compound	space group	system	theory	electron effective mass [electron masses]
ScNbO4	Cmmm	-1.6% uniaxial strain along [100]	DFT (r2SCAN)	0.90
AlCsS2	No. 166	-	WC	0.42